When an O atom (of a hydroxyl; neighbours Ga at 1.97 Å (which has 4 O), In at 2.16 Å (5 O), Zn at 2.35 Å (5 O); H at 0.994 Å; 0.99 Å from the defect) at interstitial H (charge +1; as a hydroxyl; nearest metals Ga at 2.3 Å, In at 2.5 Å, Ga at 2.8 Å, In at 2.9 Å and Zn at 3.0 Å) in amorphous InGaZnO_x (In/Ga/Zn molar ratio 5/1/3) is calculated with LAK on r2SCAN geometries (remark: such values missed their lab check; a learned potential made the glass; includes a lasting rearrangement of the glass; the sign means little, as η is near 1), the ¹⁷O quadrupolar coupling constant C_Q is -4.15 MHz and the EFG asymmetry parameter η is 0.95.
When an O atom (bonded to 4 In; 3.86 Å from the defect) at interstitial H (charge -1; as H on metal; nearest metals In at 1.8 Å, Ga at 1.9 Å, Ga at 2.3 Å, In at 2.6 Å and Ga at 3.7 Å) in amorphous InGaZnO_x (In/Ga/Zn molar ratio 3/2/1) is calculated with r²SCAN (remark: such values missed their lab check; a learned potential made the glass; usually not the lowest form at this charge; includes a lasting rearrangement of the glass), the ¹⁷O quadrupolar coupling constant C_Q is 3.09 MHz and the EFG asymmetry parameter η is 0.54.
We ran HSE06 on r2SCAN geometries on an O atom (bonded to 4 In; 3.64 Å from the defect) at interstitial H (charge -1; as a hydroxyl; nearest metals Zn at 2.4 Å, In at 2.6 Å, In at 2.9 Å, In at 3.0 Å and In at 3.0 Å) in amorphous In-Zn oxide (In:Zn = 5:1) (remark: such values missed their lab check; a learned potential made the glass; the structure isn't a minimum in HSE06; it may ionize in a larger cell; metals trap two of the electrons, and in HSE06 such forms are almost never as stable as charge +1; includes a lasting rearrangement of the glass) and found that its ¹⁷O quadrupolar coupling constant C_Q is 0.97 MHz.
When an O atom (bonded to 1 In, 1 Ga and 1 Zn; 2.77 Å from the defect) at an O vacancy holding one H (charge -1; as H on metal; the missing O was bonded to 2 Ga and 1 Zn; nearest metals Zn at 1.6 Å, Ga at 1.7 Å, Ga at 1.9 Å, Ga at 3.2 Å and Ga at 3.2 Å) in amorphous InGaZnO_x (In/Ga/Zn molar ratio 1/4/1) is calculated with LAK on r2SCAN geometries (remark: such values missed their lab check; a learned potential made the glass; metals trap two of the electrons, and in HSE06 such forms are almost never as stable as charge +1), the ¹⁷O quadrupolar coupling constant C_Q is 5.43 MHz.
We ran LAK on r2SCAN geometries on an O atom (bonded to 1 In and 2 Ga; 3.30 Å from the defect) at interstitial H (charge -1; as H on metal; nearest metals Ga at 1.5 Å, Ga at 2.4 Å, Ga at 2.8 Å, Ga at 3.1 Å and Ga at 3.3 Å) in amorphous InGaZnO_x (In/Ga/Zn molar ratio 2/3/1) (remark: such values missed their lab check; a learned potential made the glass; usually not the lowest form at this charge; includes a lasting rearrangement of the glass) and found that its ¹⁷O quadrupolar coupling constant C_Q is -4.94 MHz.
We ran LAK on r2SCAN geometries on an O atom (bonded to 3 In and 1 Zn; 3.11 Å from the defect) at interstitial H (charge +1; as a hydroxyl; nearest metals In at 2.6 Å, Ga at 2.7 Å, In at 2.7 Å, In at 2.9 Å and In at 3.0 Å) in amorphous InGaZnO_x (In/Ga/Zn molar ratio 3/1/1) (remark: such values missed their lab check; a learned potential made the glass) and found that its ¹⁷O quadrupolar coupling constant C_Q is 2.09 MHz.
When an O atom (bonded to 3 Ga; 2.93 Å from the defect) at an O vacancy holding two H (charge 0; as two H on metals; the missing O was bonded to 2 Ga and 1 Zn; nearest metals Ga at 1.7 Å, Ga at 2.9 Å, Ga at 3.1 Å, Zn at 3.6 Å and Ga at 3.7 Å) in amorphous Ga-Zn oxide (Ga:Zn = 1:1) is calculated with HSE06 on r2SCAN geometries (remark: such values missed their lab check; a learned potential made the glass; includes a lasting rearrangement of the glass), the ¹⁷O quadrupolar coupling constant C_Q is 4.92 MHz.
We ran HSE06 on r2SCAN geometries on an O atom (bonded to 3 In and 1 Zn at 2.02 to 2.32 Å) in amorphous InGaZnO_x (In/Ga/Zn molar ratio 5/1/6) (defect-free quenched configuration #7) (remark: such values missed their lab check; a learned potential made the glass) and found that its ¹⁷O quadrupolar coupling constant C_Q is 3.28 MHz.
When an O atom (bonded to 2 In and 2 Zn at 1.96 to 2.25 Å) in a-InZnO (In:Zn = 1:2) (defect-free quenched configuration #5) is calculated with r²SCAN (remark: such values missed their lab check; a learned potential made the glass), the ¹⁷O quadrupolar coupling constant C_Q is -3.58 MHz and the EFG asymmetry parameter η is 0.57.
When an O atom (bonded to 1 In and 2 Ga; 3.77 Å from the defect) at interstitial H (charge -1; as H on metal; nearest metals Ga at 1.5 Å, Ga at 3.0 Å, Ga at 3.0 Å, Ga at 3.2 Å and Ga at 3.3 Å) in a-InGaO (In:Ga = 1:5) is calculated with r²SCAN (remark: such values missed their lab check; a learned potential made the glass; usually not the lowest form at this charge), the ¹⁷O quadrupolar coupling constant C_Q is 5.23 MHz and the EFG asymmetry parameter η is 0.28.
We ran LAK on r2SCAN geometries on an O atom (bonded to 3 In and 1 Zn; 2.92 Å from the defect) at an O vacancy holding one H (charge +1; as H on metal; the missing O was bonded to 3 In and 1 Zn; nearest metals Zn at 2.0 Å, In at 2.1 Å, In at 2.2 Å, In at 2.8 Å and In at 3.5 Å) in a-InZnO (In:Zn = 2:1) (remark: such values missed their lab check; a learned potential made the glass) and found that its ¹⁷O quadrupolar coupling constant C_Q is -1.67 MHz.
When an O atom (bonded to 2 In and 1 Zn; to 2 In and 2 Zn without the defect; 3.18 Å from the defect) at an O vacancy (charge +2; the missing O was bonded to 1 In, 1 Ga and 2 Zn; nearest metals Zn at 2.6 Å, In at 2.6 Å, Ga at 2.7 Å, Zn at 2.8 Å and Ga at 3.2 Å) in amorphous InGaZnO_x (In/Ga/Zn molar ratio 1/1/4) is calculated with r²SCAN (remark: such values missed their lab check; a learned potential made the glass; the sign means little, as η is near 1), the ¹⁷O quadrupolar coupling constant C_Q is 4.16 MHz and the EFG asymmetry parameter η is 0.96.